amorphous InGaZnO4 bearing 6.9 OH groups per square nanometer, surface Ga atom (bonded to 5 O; 4.4 Å below the adsorbate-free surface's top heavy atom) beside intact adsorbed BCl3, surface coverage 0.86 nm⁻² | HSE06 ΔSCF on r2SCAN+rVV10 geometries (remark: its lab check passed, but had no case like this; one small patch, and a learned potential made the glass; the surface is metastable, as it has a lower form; a bond of the surface opens) | gallium 2p3/2 core-electron binding energy shift (ΔCEBE) from the same level in the substrate 0.24 eV